Calculated properties

According to HSE06, a Na_Ca center (next to 8 In, 3 Pt and 2 Sn) in Ca2Pt2In3Sn (#8) (sublattice concentration 1/8) (remark: doubtful: it includes the strain energy of another functional's geometry) has a substitution energy of 1.24 eV.
At the r²SCAN+D4 level, a Sb_P center in Al7PAs6 (#8) (sublattice concentration 1/5) shows a substitution energy of 1.21 eV.